Al3Sc [Pm-3m], Ta on Sc's site at the antiphase boundary on (111), with a shift of 1/2[1-10], relative to its site in the bulk by PBEsol on rescaled r²SCAN geometries (VASP) (remark: not checked against measurements; the reference site may not be converged) -> E_site at d = 1.2 Å from the fault center (neighbors: 11 Al, 1 Sc) -0.467 eV, site energy ΔE for 12-fold Al coordination, 3.5 Å from the central plane of the planar defect -0.093 eV
Cu [Fm-3m, cubic], Au solute atom at the (111) surface, non-reconstructed (557) slab, (100)-type close-packed steps, terraces 12.4 Å across, Au line density 1/(7.6 Å) along the step, vs. Au substituted for an outermost-layer Cu atom at mid-terrace by RPBE on rescaled PBEsol geometries (remark: not checked against measurements) -> site energy of the solute embedded in the step edge in place of one copper atom -0.05 eV, E_site (solute replacing top-layer Cu at the step foot) 0.08 eV, energy of the adatom site at the step, with the extra Cu atom at its bulk chemical potential 0.09 eV, terrace adatom site energy E_site (bulk reference for the extra host Cu atom) 0.54 eV